Calculations on a sheet of MoS2 with GGA-PBE yield an ionization energy of 5.92 eV.
Calculations on Sc2AgGeN4 [P-6m2, no. 187] with GGA-PBE yield a V/N of 13.4 Å^3/atom.
With GGA-PBE, we obtain for Sn8S2Se5Te [Pm, no. 6] an average electron effective mass of 0.19 m_e.
With PET-OMat-S (machine-learned potential), we obtain for B3N2P [P3m1, no. 156] a c44 of 201.7 GPa, a VRH Poisson's ratio of 0.207, a theoretical Vickers hardness (H_v, empirical model) of 26.99 GPa, a polycrystalline longitudinal elastic wave velocity v_l of 12.14 km/s, a shear sound speed (polycrystalline) of 7.376 km/s and a Θ_D (elastic) of 1229 K.